Relaxed structures from a DFT study of these cases:
- HfCl4 adsorbed on a full inhibitor layer of acetylacetone (enol) (bound by Hacac → C5H7O2* + ½ H2; 2.4 per nm²) on bare Pt(111)
- the reaction [C5H6O2]H* + HfCl4 → [C5H6O2]HfCl3* + HCl at a full inhibitor layer of acetylacetone (enol) (bound by Hacac → C5H7O2* + ½ H2; 2.4 per nm²) on bare Pt(111)
- the reaction HfCl4 → HfCl3* + Cl* at a full inhibitor layer of acetylacetone (enol) (bound by Hacac → C5H7O2* + ½ H2; 2.4 per nm²) on bare Pt(111)
- HfCl4 adsorbed on a full inhibitor layer of acetylacetone (enol) (bound by Hacac → C5H7O2* + ½ H2; 2.4 per nm²), less one molecule per cell, on bare Pt(111)
- the reaction HfCl4 → HfCl3* + Cl* at a full inhibitor layer of acetylacetone (enol) (bound by Hacac → C5H7O2* + ½ H2; 2.4 per nm²), less one molecule per cell, on bare Pt(111)

They can include metastable forms and reference structures, such as a clean host or a free molecule. Learned potentials proposed many of the starting structures, and made any amorphous part.

A slab (C20Cl4H28HfO8Pt100), relaxed in r2SCAN+rVV10 with the first 50 atoms held:
161
Lattice="13.878 0 0 -6.939 12.0187 0 0 0 27.5" pbc="T T F"
Pt 0 1.602 6
Pt 2.776 1.602 6
Pt 5.551 1.602 6
Pt 8.327 1.602 6
Pt 11.102 1.602 6
Pt -1.388 4.006 6
Pt 1.388 4.006 6
Pt 4.163 4.006 6
Pt 6.939 4.006 6
Pt 9.715 4.006 6
Pt -2.776 6.41 6
Pt 0 6.41 6
Pt 2.776 6.41 6
Pt 5.551 6.41 6
Pt 8.327 6.41 6
Pt -4.163 8.814 6
Pt -1.388 8.814 6
Pt 1.388 8.814 6
Pt 4.163 8.814 6
Pt 6.939 8.814 6
Pt -5.551 11.217 6
Pt -2.776 11.217 6
Pt 0 11.217 6
Pt 2.776 11.217 6
Pt 5.551 11.217 6
Pt 1.388 0.801 8.266
Pt 4.163 0.801 8.266
Pt 6.939 0.801 8.266
Pt 9.715 0.801 8.266
Pt 12.49 0.801 8.266
Pt 0 3.205 8.266
Pt 2.776 3.205 8.266
Pt 5.551 3.205 8.266
Pt 8.327 3.205 8.266
Pt 11.102 3.205 8.266
Pt -1.388 5.609 8.266
Pt 1.388 5.609 8.266
Pt 4.163 5.609 8.266
Pt 6.939 5.609 8.266
Pt 9.715 5.609 8.266
Pt -2.776 8.012 8.266
Pt 0 8.012 8.266
Pt 2.776 8.012 8.266
Pt 5.551 8.012 8.266
Pt 8.327 8.012 8.266
Pt -4.163 10.416 8.266
Pt -1.388 10.416 8.266
Pt 1.388 10.416 8.266
Pt 4.163 10.416 8.266
Pt 6.939 10.416 8.266
Pt 2.762 0.013 10.544
Pt 5.581 -0.001 10.508
Pt 8.302 0.007 10.529
Pt 11.126 0.009 10.494
Pt -1.388 2.423 10.543
Pt 1.395 2.395 10.527
Pt 4.161 2.386 10.512
Pt 9.711 2.393 10.502
Pt -0.02 4.785 10.53
Pt 2.775 4.803 10.479
Pt 8.313 4.788 10.547
Pt -1.411 7.177 10.515
Pt 1.389 7.208 10.473
Pt 4.187 7.194 10.514
Pt 6.939 7.209 10.516
Pt 9.725 7.183 10.506
Pt -5.54 9.641 10.526
Pt -2.773 9.607 10.472
Pt 0.012 9.619 10.506
Pt 2.784 9.609 10.48
Pt 5.559 9.629 10.508
Pt 6.942 2.439 10.552
Pt 5.576 4.817 10.553
Pt 11.109 4.79 10.573
Pt -6.925 12.006 10.591
Pt 4.14 4.017 12.728
Pt 0.037 6.431 12.74
Pt -1.381 8.772 12.721
Pt 4.144 8.823 12.749
Pt -2.733 11.185 12.704
Pt 2.778 11.217 12.72
Pt -0.018 1.622 12.783
Pt 5.565 1.584 12.765
Pt 8.336 1.577 12.828
Pt 11.079 1.604 12.799
Pt 1.388 4.037 12.763
Pt 9.68 3.971 12.783
Pt 2.76 6.413 12.77
Pt 8.331 6.421 12.751
Pt -4.151 8.795 12.754
Pt 1.406 8.796 12.777
Pt 6.962 8.82 12.756
Pt 5.55 11.228 12.845
Pt 2.792 1.631 12.892
Pt -2.802 6.4 12.924
Pt 5.516 6.459 12.904
Pt -0.003 11.176 12.926
Pt -1.381 3.994 13.001
Pt 6.906 3.983 13.001
Pt -5.475 11.207 12.988
H 1.908 11.876 14.949
C 2.637 1.81 14.975
C -2.95 6.302 15.024
C 5.333 6.467 14.992
C -0.258 10.773 14.971
H 1.626 2.163 15.123
H 5.44 3.791 15.123
C 6.45 4.204 15.104
H -1.054 10.038 15.09
C -5.116 11.421 15.121
C -1.529 4.201 15.156
H 10.064 5.673 15.218
H 4.38 5.972 15.171
C 2.858 0.432 15.282
H 11.435 3.637 15.34
C -1.703 5.645 15.281
C 6.466 5.646 15.304
H 7.36 8.953 15.317
Cl 5.294 10.926 15.309
H 7.244 1.47 15.368
H 3.392 2.479 15.38
H -3.019 7.308 15.434
H 5.385 7.476 15.398
H -0.548 11.731 15.398
H -6.114 11.78 15.379
C 0.97 10.279 15.543
O 1.99 11.17 15.644
O 4.03 0.106 15.747
H -0.746 1.561 15.717
O -0.688 6.376 15.659
C -4.785 10.117 15.74
H 0.096 5.711 15.789
O 7.524 6.199 15.819
C 7.409 3.456 15.937
C -0.34 3.663 15.85
H 0.321 8.323 15.903
H -2.942 11.09 15.869
O 0.663 4.377 16.04
H 2.322 6.487 15.994
C 1.151 9.004 16.025
O -3.6 9.81 15.981
H 8.147 5.406 16.069
C 8.007 9.203 16.166
C 7.068 2.051 16.281
C -0.394 2.299 16.441
O 8.437 4.004 16.367
Cl 10.347 1.529 16.512
H 6.006 1.951 16.513
H 8.432 8.297 16.584
C 2.326 8.517 16.621
H 0.571 2.027 16.86
C 2.425 7.062 16.922
O 3.314 9.26 16.938
H 7.378 9.708 16.906
H 7.692 1.674 17.086
H -1.136 2.307 17.244
Hf 3.669 11.289 17.204
H 3.371 6.829 17.403
H 1.599 6.759 17.571
Cl 5.504 11.354 18.671
Cl 1.924 11.317 18.801

A slab (C20Cl4H28HfO8Pt100), relaxed in r2SCAN+rVV10 with the first 50 atoms held:
161
Lattice="13.878 0 0 -6.939 12.0187 0 0 0 27.5" pbc="T T F"
Pt 0 1.602 6
Pt 2.776 1.602 6
Pt 5.551 1.602 6
Pt 8.327 1.602 6
Pt 11.102 1.602 6
Pt -1.388 4.006 6
Pt 1.388 4.006 6
Pt 4.163 4.006 6
Pt 6.939 4.006 6
Pt 9.715 4.006 6
Pt -2.776 6.41 6
Pt 0 6.41 6
Pt 2.776 6.41 6
Pt 5.551 6.41 6
Pt 8.327 6.41 6
Pt -4.163 8.814 6
Pt -1.388 8.814 6
Pt 1.388 8.814 6
Pt 4.163 8.814 6
Pt 6.939 8.814 6
Pt -5.551 11.217 6
Pt -2.776 11.217 6
Pt 0 11.217 6
Pt 2.776 11.217 6
Pt 5.551 11.217 6
Pt 1.388 0.801 8.266
Pt 4.163 0.801 8.266
Pt 6.939 0.801 8.266
Pt 9.715 0.801 8.266
Pt 12.49 0.801 8.266
Pt 0 3.205 8.266
Pt 2.776 3.205 8.266
Pt 5.551 3.205 8.266
Pt 8.327 3.205 8.266
Pt 11.102 3.205 8.266
Pt -1.388 5.609 8.266
Pt 1.388 5.609 8.266
Pt 4.163 5.609 8.266
Pt 6.939 5.609 8.266
Pt 9.715 5.609 8.266
Pt -2.776 8.012 8.266
Pt 0 8.012 8.266
Pt 2.776 8.012 8.266
Pt 5.551 8.012 8.266
Pt 8.327 8.012 8.266
Pt -4.163 10.416 8.266
Pt -1.388 10.416 8.266
Pt 1.388 10.416 8.266
Pt 4.163 10.416 8.266
Pt 6.939 10.416 8.266
Pt 2.766 0.019 10.549
Pt 8.311 -0.001 10.517
Pt 11.138 -0.001 10.477
Pt -1.375 2.422 10.534
Pt 1.401 2.399 10.533
Pt 4.151 2.381 10.517
Pt 6.934 2.428 10.534
Pt 9.719 2.393 10.487
Pt -0.01 4.788 10.527
Pt 2.773 4.815 10.486
Pt 8.31 4.789 10.528
Pt -4.15 7.19 10.496
Pt -1.398 7.184 10.504
Pt 1.403 7.24 10.526
Pt 4.197 7.189 10.524
Pt 6.939 7.209 10.508
Pt -5.538 9.648 10.517
Pt -2.762 9.61 10.464
Pt 5.558 9.625 10.498
Pt -1.348 12.001 10.504
Pt -2.762 4.801 10.552
Pt 5.569 4.806 10.553
Pt 0.046 9.601 10.551
Pt 2.773 9.591 10.55
Pt -6.917 12.006 10.593
Pt 4.142 3.995 12.743
Pt 9.679 3.982 12.746
Pt 0.023 6.403 12.724
Pt 8.339 6.422 12.735
Pt -4.156 8.806 12.741
Pt -1.391 8.772 12.706
Pt -2.735 11.189 12.705
Pt 2.815 11.267 12.71
Pt -0.018 1.619 12.787
Pt 5.541 1.572 12.762
Pt 8.335 1.583 12.784
Pt 11.095 1.597 12.777
Pt 1.38 4.033 12.778
Pt 2.796 6.392 12.779
Pt 4.215 8.81 12.758
Pt 6.977 8.817 12.752
Pt 2.766 1.636 12.933
Pt -2.794 6.419 12.893
Pt 5.557 6.421 12.914
Pt -0.023 11.2 12.918
Pt 5.564 11.216 12.853
Pt -1.42 3.983 12.979
Pt 6.917 3.956 12.956
Pt -5.475 11.209 12.989
Pt 1.457 8.807 13.06
H 2.48 11.238 14.733
C -0.087 10.563 14.907
C 2.565 1.798 15.022
C 5.553 6.325 15.003
C -2.932 6.423 14.99
H -0.962 9.925 15.045
C 6.613 4.029 15.094
C -1.843 4.134 15.095
C 1.159 9.824 15.07
C -5.085 11.375 15.115
H 1.541 2.11 15.2
H 5.611 3.605 15.159
H 11.038 3.697 15.158
H 4.597 5.847 15.205
H 9.982 5.96 15.17
C 1.261 8.409 15.211
C 2.853 0.423 15.289
C 6.662 5.462 15.314
C -1.824 5.573 15.31
H 0.329 7.863 15.287
H 7.42 8.936 15.262
H 12.164 1.473 15.422
H 3.299 2.487 15.431
H 5.637 7.316 15.44
H -2.848 7.431 15.391
H -6.093 11.686 15.394
H 6.546 1.433 15.476
H 1.884 5.683 15.458
O 2.222 10.606 15.497
Cl 5.291 10.798 15.452
H -0.121 11.442 15.544
O 4.047 0.133 15.723
C -4.697 10.063 15.691
C 7.657 3.234 15.758
C -0.806 3.371 15.807
O 7.734 5.98 15.835
O -0.758 6.112 15.826
C 2.394 7.745 15.828
H -2.882 11.12 15.832
O -3.501 9.804 15.929
H 8.25 1.207 16.026
H 8.365 5.172 16.012
H -0.11 5.31 16.006
C 7.353 1.82 16.098
O 8.729 3.759 16.116
C 8.132 9.092 16.08
C -1.097 1.97 16.17
O 0.248 3.922 16.183
O 3.442 8.355 16.176
C 2.247 6.33 16.259
H -0.187 1.408 16.366
H 8.583 8.15 16.37
H 3.184 5.959 16.664
H 7.558 9.502 16.918
H 7.034 1.801 17.147
H 12.198 1.99 17.098
H 1.509 6.325 17.07
Hf 3.631 10.193 17.221
Cl 10.254 0.43 17.867
Cl 1.694 9.45 18.398
Cl 5.323 9.456 18.667

A slab (C20H28O8Pt100), relaxed in r2SCAN+rVV10 with the first 50 atoms held:
156
Lattice="13.878 0 0 -6.939 12.0187 0 0 0 25" pbc="T T F"
Pt 0 1.602 6
Pt 2.776 1.602 6
Pt 5.551 1.602 6
Pt 8.327 1.602 6
Pt 11.102 1.602 6
Pt -1.388 4.006 6
Pt 1.388 4.006 6
Pt 4.163 4.006 6
Pt 6.939 4.006 6
Pt 9.715 4.006 6
Pt -2.776 6.41 6
Pt 0 6.41 6
Pt 2.776 6.41 6
Pt 5.551 6.41 6
Pt 8.327 6.41 6
Pt -4.163 8.814 6
Pt -1.388 8.814 6
Pt 1.388 8.814 6
Pt 4.163 8.814 6
Pt 6.939 8.814 6
Pt -5.551 11.217 6
Pt -2.776 11.217 6
Pt 0 11.217 6
Pt 2.776 11.217 6
Pt 5.551 11.217 6
Pt 1.388 0.801 8.266
Pt 4.163 0.801 8.266
Pt 6.939 0.801 8.266
Pt 9.715 0.801 8.266
Pt 12.49 0.801 8.266
Pt 0 3.205 8.266
Pt 2.776 3.205 8.266
Pt 5.551 3.205 8.266
Pt 8.327 3.205 8.266
Pt 11.102 3.205 8.266
Pt -1.388 5.609 8.266
Pt 1.388 5.609 8.266
Pt 4.163 5.609 8.266
Pt 6.939 5.609 8.266
Pt 9.715 5.609 8.266
Pt -2.776 8.012 8.266
Pt 0 8.012 8.266
Pt 2.776 8.012 8.266
Pt 5.551 8.012 8.266
Pt 8.327 8.012 8.266
Pt -4.163 10.416 8.266
Pt -1.388 10.416 8.266
Pt 1.388 10.416 8.266
Pt 4.163 10.416 8.266
Pt 6.939 10.416 8.266
Pt 0.016 0 10.529
Pt 11.115 0.001 10.468
Pt -1.38 2.425 10.53
Pt 1.409 2.393 10.539
Pt 4.157 2.373 10.519
Pt 6.937 2.424 10.542
Pt 9.718 2.395 10.491
Pt -0.005 4.785 10.532
Pt 2.779 4.8 10.483
Pt 8.319 4.79 10.527
Pt -4.145 7.193 10.502
Pt -1.388 7.189 10.507
Pt 1.403 7.226 10.511
Pt 4.195 7.188 10.535
Pt 6.936 7.2 10.523
Pt -5.543 9.638 10.521
Pt -2.763 9.608 10.476
Pt 0.041 9.608 10.545
Pt 2.783 9.589 10.529
Pt 5.556 9.612 10.496
Pt -1.355 12.002 10.512
Pt 1.377 12.009 10.53
Pt 2.766 0.004 10.557
Pt -2.755 4.807 10.553
Pt 5.575 4.799 10.556
Pt 4.15 3.975 12.747
Pt 9.704 3.98 12.745
Pt 0.041 6.401 12.736
Pt 8.351 6.423 12.741
Pt -1.386 8.78 12.722
Pt -2.75 11.18 12.729
Pt 2.837 11.222 12.727
Pt -0.019 1.601 12.771
Pt 5.56 1.578 12.778
Pt 8.354 1.574 12.786
Pt 11.098 1.572 12.786
Pt 1.389 4.001 12.786
Pt 2.777 6.371 12.771
Pt -4.158 8.806 12.758
Pt 4.203 8.82 12.786
Pt 6.96 8.802 12.763
Pt 5.555 11.214 12.777
Pt 2.792 1.605 12.937
Pt -2.774 6.42 12.898
Pt 5.527 6.406 12.918
Pt 1.434 8.778 12.941
Pt -5.553 11.198 12.936
Pt -0.015 11.201 12.918
Pt -1.404 3.965 12.969
Pt 6.951 3.972 12.965
C 2.716 1.603 15.039
C 5.339 6.227 15.004
C -2.767 6.437 14.996
C -0.188 10.82 14.982
C -1.805 4.103 15.1
C 6.758 4.145 15.129
H 4.472 5.582 15.139
C 1.351 8.834 15.108
H -1.001 10.107 15.103
C -5.562 11.471 15.084
H 0.479 0.061 15.169
H 5.836 3.571 15.228
H 11.045 3.747 15.151
H 10.141 6.025 15.248
C 1.111 10.247 15.21
C 2.61 0.192 15.294
H 7.376 1.551 15.347
H 1.822 2.173 15.286
C -1.687 5.535 15.284
C 6.574 5.576 15.307
H 0.454 8.247 15.3
H 1.907 11.951 15.322
H 12.175 1.356 15.386
H 3.627 2.037 15.445
H 5.222 7.216 15.438
H -2.612 7.444 15.377
H 6.113 9.906 15.376
H -0.383 11.749 15.509
O 2.125 11.032 15.559
O -0.567 6.029 15.749
H 2.141 6.174 15.683
C 2.578 8.255 15.735
O 3.67 8.798 15.707
C -5.652 10.153 15.737
O -3.277 11.576 15.737
C -0.84 3.271 15.83
C 7.913 3.554 15.808
O 7.551 6.299 15.791
H 0.04 5.223 15.922
H -3.589 10.597 15.872
H 8.308 5.646 15.99
O -4.622 9.534 16.058
C 6.877 9.639 16.11
C 12.6 1.902 16.238
C 7.854 2.105 16.159
O 0.265 3.72 16.181
O 8.883 4.239 16.181
H 6.917 8.563 16.257
H 8.859 1.738 16.37
C 2.369 6.938 16.438
H -0.449 1.353 16.681
H 11.805 2.009 16.983
H 3.267 6.657 16.982
H 7.243 1.992 17.062
H 1.513 6.988 17.113
H 6.596 10.112 17.059

A slab (C20Cl4H28HfO8Pt100), relaxed in r2SCAN+rVV10 with the first 50 atoms held:
161
Lattice="13.878 0 0 -6.939 12.0187 0 0 0 27.5" pbc="T T F"
Pt 0 1.602 6
Pt 2.776 1.602 6
Pt 5.551 1.602 6
Pt 8.327 1.602 6
Pt 11.102 1.602 6
Pt -1.388 4.006 6
Pt 1.388 4.006 6
Pt 4.163 4.006 6
Pt 6.939 4.006 6
Pt 9.715 4.006 6
Pt -2.776 6.41 6
Pt 0 6.41 6
Pt 2.776 6.41 6
Pt 5.551 6.41 6
Pt 8.327 6.41 6
Pt -4.163 8.814 6
Pt -1.388 8.814 6
Pt 1.388 8.814 6
Pt 4.163 8.814 6
Pt 6.939 8.814 6
Pt -5.551 11.217 6
Pt -2.776 11.217 6
Pt 0 11.217 6
Pt 2.776 11.217 6
Pt 5.551 11.217 6
Pt 1.388 0.801 8.266
Pt 4.163 0.801 8.266
Pt 6.939 0.801 8.266
Pt 9.715 0.801 8.266
Pt 12.49 0.801 8.266
Pt 0 3.205 8.266
Pt 2.776 3.205 8.266
Pt 5.551 3.205 8.266
Pt 8.327 3.205 8.266
Pt 11.102 3.205 8.266
Pt -1.388 5.609 8.266
Pt 1.388 5.609 8.266
Pt 4.163 5.609 8.266
Pt 6.939 5.609 8.266
Pt 9.715 5.609 8.266
Pt -2.776 8.012 8.266
Pt 0 8.012 8.266
Pt 2.776 8.012 8.266
Pt 5.551 8.012 8.266
Pt 8.327 8.012 8.266
Pt -4.163 10.416 8.266
Pt -1.388 10.416 8.266
Pt 1.388 10.416 8.266
Pt 4.163 10.416 8.266
Pt 6.939 10.416 8.266
Pt 5.59 0.004 10.523
Pt 8.311 0.012 10.541
Pt 11.12 0 10.47
Pt -1.384 2.426 10.525
Pt 1.403 2.41 10.533
Pt 4.167 2.389 10.523
Pt 9.712 2.398 10.49
Pt -0.025 4.79 10.545
Pt 2.765 4.803 10.485
Pt 8.289 4.799 10.53
Pt -1.406 7.19 10.518
Pt 1.381 7.208 10.481
Pt 4.176 7.186 10.519
Pt 6.923 7.213 10.51
Pt 9.719 7.198 10.5
Pt -2.767 9.617 10.475
Pt 0.015 9.625 10.511
Pt 2.779 9.595 10.476
Pt 5.557 9.62 10.491
Pt -5.538 9.65 10.52
Pt 0.039 0.003 10.555
Pt 2.78 0.029 10.557
Pt 6.962 2.426 10.622
Pt -2.77 4.811 10.55
Pt 5.563 4.805 10.565
Pt 11.123 1.598 12.736
Pt 4.103 4.021 12.748
Pt 9.654 4.03 12.717
Pt 8.305 6.449 12.737
Pt -4.158 8.821 12.749
Pt -1.38 8.786 12.737
Pt -2.722 11.187 12.721
Pt 2.805 11.176 12.707
Pt -0.021 1.625 12.776
Pt 5.513 1.582 12.803
Pt 1.355 4.052 12.789
Pt 0.019 6.438 12.762
Pt 2.748 6.414 12.778
Pt 1.415 8.793 12.797
Pt 4.162 8.831 12.76
Pt 6.952 8.841 12.755
Pt 5.571 11.22 12.77
Pt 2.748 1.65 12.938
Pt 8.303 1.619 12.861
Pt -2.817 6.439 12.905
Pt 5.503 6.469 12.905
Pt 0.024 11.164 12.942
Pt -1.426 4.016 12.986
Pt -5.484 11.221 12.979
Pt 6.855 4.008 13.05
Cl 9.376 1.446 15.045
C 2.496 1.857 15.021
C -3.042 6.419 14.998
C 5.341 6.551 14.992
C -0.079 10.8 15.034
H 10.997 3.704 15.145
H 5.298 3.882 15.113
C -1.892 4.161 15.1
C 6.331 4.235 15.146
C -5.112 11.424 15.114
H 1.462 2.15 15.173
H 9.881 5.927 15.16
H 4.357 6.128 15.183
H -1.002 10.234 15.153
C 2.804 0.49 15.289
H 12.502 1.45 15.297
C -1.909 5.602 15.302
C 6.421 5.672 15.333
H 7.411 8.988 15.28
H 3.21 2.565 15.433
H -2.985 7.429 15.401
H 5.461 7.565 15.369
H 0.209 8.119 15.405
H -6.126 11.725 15.378
H -0.144 11.803 15.449
C 1.032 10.067 15.572
H 2.11 11.734 15.619
O 4 0.218 15.741
H 1.833 6.039 15.687
C -4.708 10.128 15.699
Cl 5.253 10.85 15.716
H 6.111 1.641 15.755
C -0.858 3.429 15.847
O -0.847 6.177 15.797
C 1.045 8.683 15.797
H -2.917 11.206 15.847
O 7.496 6.172 15.873
H -0.182 5.407 15.974
O -3.51 9.883 15.953
O 2.112 10.774 15.984
C 7.174 3.459 16.074
C 8.136 9.139 16.087
C -1.125 2.013 16.201
O 0.186 3.993 16.225
H 8.061 5.355 16.156
H 8.605 8.196 16.344
O 8.231 3.926 16.524
C 2.001 7.999 16.517
C 6.618 2.169 16.564
H -0.269 1.572 16.709
C 2.016 6.52 16.654
H 11.871 1.962 16.848
H 7.389 1.562 17.033
H 2.978 6.202 17.049
H 7.588 9.521 16.956
O 2.967 8.618 17.164
H 5.85 2.405 17.311
H 1.244 6.188 17.353
Hf 3.811 10.356 17.457
Cl 9.832 0.184 18.572
Cl 5.343 9.628 19.065

A slab (C20Cl4H28HfO8Pt100), relaxed in r2SCAN+rVV10 with the first 50 atoms held:
161
Lattice="13.878 0 0 -6.939 12.0187 0 0 0 27.5" pbc="T T F"
Pt 0 1.602 6
Pt 2.776 1.602 6
Pt 5.551 1.602 6
Pt 8.327 1.602 6
Pt 11.102 1.602 6
Pt -1.388 4.006 6
Pt 1.388 4.006 6
Pt 4.163 4.006 6
Pt 6.939 4.006 6
Pt 9.715 4.006 6
Pt -2.776 6.41 6
Pt 0 6.41 6
Pt 2.776 6.41 6
Pt 5.551 6.41 6
Pt 8.327 6.41 6
Pt -4.163 8.814 6
Pt -1.388 8.814 6
Pt 1.388 8.814 6
Pt 4.163 8.814 6
Pt 6.939 8.814 6
Pt -5.551 11.217 6
Pt -2.776 11.217 6
Pt 0 11.217 6
Pt 2.776 11.217 6
Pt 5.551 11.217 6
Pt 1.388 0.801 8.266
Pt 4.163 0.801 8.266
Pt 6.939 0.801 8.266
Pt 9.715 0.801 8.266
Pt 12.49 0.801 8.266
Pt 0 3.205 8.266
Pt 2.776 3.205 8.266
Pt 5.551 3.205 8.266
Pt 8.327 3.205 8.266
Pt 11.102 3.205 8.266
Pt -1.388 5.609 8.266
Pt 1.388 5.609 8.266
Pt 4.163 5.609 8.266
Pt 6.939 5.609 8.266
Pt 9.715 5.609 8.266
Pt -2.776 8.012 8.266
Pt 0 8.012 8.266
Pt 2.776 8.012 8.266
Pt 5.551 8.012 8.266
Pt 8.327 8.012 8.266
Pt -4.163 10.416 8.266
Pt -1.388 10.416 8.266
Pt 1.388 10.416 8.266
Pt 4.163 10.416 8.266
Pt 6.939 10.416 8.266
Pt 2.787 0.023 10.55
Pt 8.326 0.008 10.509
Pt 1.402 2.414 10.524
Pt 4.162 2.393 10.515
Pt 9.721 2.398 10.491
Pt -2.761 4.807 10.54
Pt -0.018 4.8 10.536
Pt 2.765 4.829 10.488
Pt 8.29 4.802 10.526
Pt -4.154 7.195 10.499
Pt -1.398 7.191 10.523
Pt 1.392 7.246 10.537
Pt 4.182 7.186 10.532
Pt 6.925 7.21 10.515
Pt -5.531 9.645 10.517
Pt -2.752 9.607 10.473
Pt 0.033 9.603 10.535
Pt 2.768 9.582 10.513
Pt 5.554 9.611 10.492
Pt -1.337 12.008 10.512
Pt 4.194 12.011 10.472
Pt 6.962 2.424 10.581
Pt 12.482 2.405 10.558
Pt 5.562 4.807 10.561
Pt -6.894 12.009 10.559
Pt 4.111 4.025 12.746
Pt 9.664 4.042 12.703
Pt 8.322 6.452 12.742
Pt -4.138 8.812 12.748
Pt -2.702 11.186 12.714
Pt 2.831 11.158 12.669
Pt 0.033 1.609 12.779
Pt 5.52 1.586 12.776
Pt 8.272 1.648 12.8
Pt 11.166 1.616 12.764
Pt 1.382 4.054 12.776
Pt 2.758 6.434 12.814
Pt 0.044 6.453 12.764
Pt -1.367 8.798 12.751
Pt 4.188 8.812 12.774
Pt 6.975 8.829 12.756
Pt 5.609 11.2 12.782
Pt 2.775 1.642 12.922
Pt -2.798 6.431 12.891
Pt 5.513 6.456 12.931
Pt 0.035 11.186 12.889
Pt -1.387 4.007 12.957
Pt 6.861 4.021 13.014
Pt -5.452 11.206 12.982
Pt 1.407 8.823 13.101
H 2.91 10.526 14.749
Cl 9.782 1.276 14.756
C 0.304 10.745 14.884
C 2.543 1.793 15.011
C -2.924 6.323 14.982
C 5.417 6.453 15.023
H 5.394 3.747 15.141
C -1.782 4.053 15.09
C 6.417 4.125 15.127
C 1.207 9.554 15.083
C -5.023 11.35 15.11
H 1.506 2.063 15.172
H 11.111 3.598 15.174
C -1.778 5.494 15.232
H 10.008 5.83 15.19
C 2.876 0.432 15.286
C 6.5 5.559 15.339
H 4.431 6.053 15.26
H 7.541 8.893 15.263
H -0.69 10.54 15.282
H 0.742 11.628 15.347
H 12.734 1.32 15.365
H 3.241 2.515 15.428
H -2.843 7.324 15.402
H 5.581 7.455 15.415
H -6.038 11.622 15.405
H 6.422 1.439 15.527
O 2.529 9.995 15.506
O -0.681 6.082 15.613
O 4.076 0.185 15.732
C -4.581 10.049 15.668
C -0.718 3.344 15.826
H 0.002 5.333 15.796
Cl 5.362 10.696 15.761
H -2.817 11.171 15.833
C 7.361 3.317 15.921
O 7.587 6.055 15.853
H -0.384 8.402 15.925
O -3.376 9.836 15.917
C 0.681 8.562 16.004
C 8.292 9.03 16.048
O 0.345 3.913 16.13
H 8.184 5.238 16.068
C -0.974 1.941 16.249
C 6.915 1.965 16.349
O 8.441 3.795 16.306
H 8.78 8.088 16.268
H 7.747 1.392 16.752
H -0.139 1.557 16.831
H 11.981 1.886 16.834
H 7.759 9.376 16.94
C 1.342 7.892 16.977
H 6.16 2.096 17.132
O 2.67 7.989 17.163
Hf 3.821 9.56 17.203
H 1.058 6.007 17.929
H -0.397 7.031 17.891
C 0.683 7.033 17.999
Cl 5.526 8.469 18.412
Cl 2.861 11.082 18.669
H 0.949 7.4 18.993
